{"compound": "H-covered Si(111) with one adatom bound to each topmost Si", "system": "etch step (*Si)3Si• + XeF2(g) → (*Si)3SiF + XeF(g) (the dangling bond taking F from XeF2), 1.15 nm² cell", "method": "r2SCAN+rVV10", "remark": "this method missed its lab check on barriers; no saddle was found; semilocal DFT tends to lower or remove radicals' barriers", "kinetic barrier from the starting point of the reaction pathway [eV]": 0.00}